Calculated properties

Calculations on ordered LiBa0.5Sr0.5B3S6 (P1, No. 1) with PBE yield an energy of mixing from LiBaB3S6 and LiSrB3S6 in the Cc structure of 0.244 meV/atom.